Computed values

Task: estimate the LAK result for N_i in the Mo(110)-electrode/amorphous Al2O3/Mo(110)-electrode stack with 6.2 nm⁻² of excess O (6.8 Å from the electrode's outer plane at interface 1, in the amorphous Al2O3, 8.9×10¹³ per cm²) (remark: one site in one model; another charge is nearly as low; a level is partly filled, so the charge isn't a whole one).
Answer: number of Bader electrons that the electrode gains from the defect -1.25 and Bader charge of the N atom -2.27 e